crystal  case  method  remark  result
cleavage by aqueous H3PO4 of the Nb–N bond in a NbO(OH)2-NHNbO(OH)2 cluster modeling the oxidized surface of niobium nitride  3 further explicit waters, etchant at 1 mol/L, a path on which the metal first binds the new group  ωB97M-V/SMD//B3LYP-D4  this method missed its lab check; includes the metal's uptake of water; the metal may hold too few waters; forms with a further bridge, which can be much lower, were left out  third-intermediate free energy relative to infinitely separated reactants (non-water ligand added to the metal, bond still intact, T = 25 °C) -87.8 kJ/mol; free energy of the Nb–N bond-breaking transition state TS4 relative to the isolated reactants at 25 °C -74.9 kJ/mol; Gibbs free energy of the product complex relative to the separated reactants at 25 °C -131.9 kJ/mol
aqueous cleavage of the Sb-O bond of Sb(OH)2-OSb(OH)2 (a cluster model of the native oxide of a III-V compound of Sb) by F⁻  3 further explicit waters, etchant at 1 mol/L, associative path  ωB97M-V/SMD//B3LYP-D4  this method missed its lab check  free energy of adduct intermediate IM3 with respect to the isolated reactants at 25 °C 60.7 kJ/mol; Gibbs free energy of the product complex relative to the separated reactants at 25 °C 37.2 kJ/mol
hydrolytic Si–N scission mediated by aqueous HF in a SiF3-N(SiH3)2 cluster representing silicon nitride  3 further explicit waters, etchant at 1 mol/L, associative path  LC-ωPBE-D3(BJ)/SMD//B3LYP-D4  this method missed its lab check; a structure keeps a stray imaginary mode  free energy of adduct intermediate IM3 with respect to the isolated reactants at 25 °C -29.4 kJ/mol
Al–O bond cleavage in the aluminum silicate cluster model Al(OH)2(H2O)–OSi(OH)3 by aqueous H2O2 with the reagent's O–O bond left intact  3 further explicit waters, etchant at 1 mol/L, a path on which the metal first binds the new group  ωB97M-V/SMD//B3LYP-D4  this method missed its lab check; includes the metal's uptake of water; the metal may hold too few waters; forms with a further bridge, which can be much lower, were left out  third-intermediate free energy relative to infinitely separated reactants (non-water ligand added to the metal, bond still intact, T = 25 °C) 31.9 kJ/mol; free energy of the Al–O bond-breaking transition state TS4 relative to the isolated reactants at 25 °C 49.7 kJ/mol; Gibbs free energy of the product complex relative to the separated reactants at 25 °C 22.2 kJ/mol
Si-O bond breaking by H2O in the water-solvated SiF3-OSi(OSiH3)3 cluster model of SiO2  3 further explicit waters, in pure water, associative path  r²SCAN-D4/SMD//B3LYP-D4  this method missed its lab check  free energy of adduct intermediate IM3 with respect to the isolated reactants at 25 °C 10.1 kJ/mol; free energy of the Si–O bond-breaking transition state TS4 relative to the isolated reactants at 25 °C 25.7 kJ/mol; Gibbs free energy of the product complex relative to the separated reactants at 25 °C 15.0 kJ/mol
cleavage of the Zr–O bond by aqueous HF2⁻ in the Zr(OH)3-OZr(OH)3 cluster model of ZrO2  3 further explicit waters, etchant at 1 mol/L, a path on which the metal first binds the new group  ωB97M-V/SMD//B3LYP-D4  this method missed its lab check; includes the metal's uptake of water; the metal may hold too few waters; forms with a further bridge, which can be much lower, were left out  third-intermediate free energy relative to infinitely separated reactants (non-water ligand added to the metal, bond still intact, T = 25 °C) -123.7 kJ/mol; Gibbs free energy change at 25 °C from the separated reactants to transition state 4 (in which 2 H transfers occur) -79.1 kJ/mol; Gibbs energy of the fourth intermediate relative to the separated reactants (with the bond whole and a new group other than water on the metal, 25 °C) -89.0 kJ/mol; G(TS5, Zr–O cleavage) − G(separated reactants) at 25 °C -72.2 kJ/mol; Gibbs free energy of the product complex relative to the separated reactants at 25 °C -104.8 kJ/mol
H2F3⁻-mediated Si–N bond breaking in the Si(NH2)2F-NHSiH3 cluster model of silicon nitride in water  3 further explicit waters, etchant at 1 mol/L, associative path  ωB97M-V/C-PCM//B3LYP-D4  this method missed its lab check  free energy of adduct intermediate IM3 with respect to the isolated reactants at 25 °C -27.6 kJ/mol; Gibbs free energy change at 25 °C from the separated reactants to transition state 4 (in which 2 H transfers occur) -21.0 kJ/mol; relative Gibbs energy of intermediate 4 (adduct, 25 °C, separated reactants taken as zero) -49.4 kJ/mol; TS5 Gibbs energy minus the sum of the isolated reactant Gibbs energies (2 H transfers, T = 25 °C) -18.6 kJ/mol; Gibbs free energy at 25 °C of adduct intermediate Int5 referenced to the infinitely separated reactants -60.9 kJ/mol; relative free energy of TS6 (Si-N scission, 25 °C, isolated reactants = 0) -17.2 kJ/mol
HF2⁻-mediated Si–N bond breaking in the Si(NH2)3-NHSi(OH)3 cluster model of silicon nitride in water  3 further explicit waters, etchant at 1 mol/L, associative path  r²SCAN-D4/SMD//B3LYP-D4  this method missed its lab check  free energy of adduct intermediate IM3 with respect to the isolated reactants at 25 °C -15.0 kJ/mol; free energy of the Si–N bond-breaking transition state TS4 relative to the isolated reactants at 25 °C -9.0 kJ/mol; Gibbs free energy of the product complex relative to the separated reactants at 25 °C -67.4 kJ/mol
the aqueous cleavage of the Zr-O bond of Zr(OH)3-OZr(OH)3 (a cluster model of ZrO2) by H2PO4⁻  3 further explicit waters, etchant at 1 mol/L, a path on which the metal first binds the new group  ωB97M-V/C-PCM//B3LYP-D4  this method missed its lab check; includes the metal's uptake of water; the metal may hold too few waters; forms with a further bridge, which can be much lower, were left out  third-intermediate free energy relative to infinitely separated reactants (non-water ligand added to the metal, bond still intact, T = 25 °C) -178.7 kJ/mol; free energy of the Zr–O bond-breaking transition state TS4 relative to the isolated reactants at 25 °C -115.5 kJ/mol; Gibbs free energy of the product complex relative to the separated reactants at 25 °C -105.5 kJ/mol
acidic hydrolysis of Si(NH2)3-OSiH3 (a SiON cluster model) at the Si-O bond by H3O⁺ in aqueous solution  3 further explicit waters, etchant at 1 mol/L, associative path  r²SCAN-D4/SMD//B3LYP-D4  this method missed its lab check  free energy of adduct intermediate IM3 with respect to the isolated reactants at 25 °C -114.8 kJ/mol; Gibbs free energy change at 25 °C from the separated reactants to transition state 4 (in which 2 H transfers occur) -23.8 kJ/mol; relative Gibbs energy of intermediate 4 (adduct, 25 °C, separated reactants taken as zero) -17.2 kJ/mol; G(TS5, Si–O cleavage) − G(separated reactants) at 25 °C -12.9 kJ/mol; Gibbs free energy of the product complex relative to the separated reactants at 25 °C -79.0 kJ/mol
acid-hydrolytic rupture of the Si–N linkage of Si(NH2)2F-NHSiH3 (a molecular model of silicon nitride) by H3O⁺ in aqueous media  2 further explicit waters, etchant at 1 mol/L, associative path  DLPNO-CCSD(T)/CBS//B3LYP-D4 plus ωB97M-V/SMD solvation  this method missed its lab check  free energy of adduct intermediate IM3 with respect to the isolated reactants at 25 °C -60.9 kJ/mol; Gibbs free energy change at 25 °C from the separated reactants to transition state 4 (in which 2 H transfers occur) -31.5 kJ/mol; relative Gibbs energy of intermediate 4 (adduct, 25 °C, separated reactants taken as zero) -107.4 kJ/mol; G(TS5, Si–N cleavage) − G(separated reactants) at 25 °C -90.2 kJ/mol; Gibbs free energy of the product complex relative to the separated reactants at 25 °C -123.5 kJ/mol
cleavage of the Sc–O bond by aqueous HF2⁻ in the Sc(OH)2(H2O)-OSc(OH)2(H2O) cluster model of Sc2O3  3 further explicit waters, etchant at 1 mol/L, a path on which the metal first binds the new group  ωB97M-V/C-PCM//B3LYP-D4  this method missed its lab check; includes the metal's uptake of water; the metal may hold too few waters; forms with a further bridge, which can be much lower, were left out  third-intermediate free energy relative to infinitely separated reactants (non-water ligand added to the metal, bond still intact, T = 25 °C) -131.7 kJ/mol; free energy of the Sc–O bond-breaking transition state TS4 relative to the isolated reactants at 25 °C -107.2 kJ/mol; Gibbs free energy of the product complex relative to the separated reactants at 25 °C -103.6 kJ/mol